Simulation summary

Within LDA, Pt3Zr2S5Se5 (No. 156) (remark: doubtful: it includes the strain energy of another functional's geometry) is found to have a formation energy of -0.91 eV/atom.
Within r2SCAN+SOC, Zr4Mo4SiGe3 (Pm) is found to have a formation energy of -0.68 eV/atom.
Within PET-OMAD-S (machine-learned potential), Pb3S2Se (No. 15) is found to have a formation energy of -0.54 eV/atom.
Within HSE, ScF3 (No. 194) (remark: doubtful: it includes the strain energy of another functional's geometry) is found to have a formation energy of -3.89 eV/atom. As measured, ScF3 (Pm-3m) has a formation enthalpy of -1629.2 kJ/mol (298 K).
AlZn2Cu5 (No. 139) was studied in MACE-MPA-0 (machine-learned potential), where its formation energy equals -0.14 eV/atom.
Within GGA-PBEsol, Cu4HfMg (No. 216) is found to have a formation energy of -0.15 eV/atom.
Hf2MoSe4Te2 (P-6m2) was studied in vdW-DF-cx (remark: doubtful: it includes the strain energy of another functional's geometry), where its formation energy equals -0.87 eV/atom.
Fe5Ge2Si (No. 69) was studied in PET-OMat-S (machine-learned potential) (remark: not the ground state), where its formation energy equals -0.14 eV/atom.
In2CuKSe4 (No. 121) was studied in r²SCAN, where its formation energy equals -0.69 eV/atom.
Within WC, Ag4Ni5 (No. 139) (remark: doubtful: it includes the strain energy of another functional's geometry) is found to have a formation energy of 0.23 eV/atom.
Within HSE, W5NbTa2 (No. 38) (remark: doubtful: it includes the strain energy of another functional's geometry) is found to have a formation energy of -0.09 eV/atom.
Li2PbGeS3Se (Cmm2) (Cm order with 44% unlike pairs) was studied in PET-OMat-S (machine-learned potential), where its formation energy equals -0.80 eV/atom.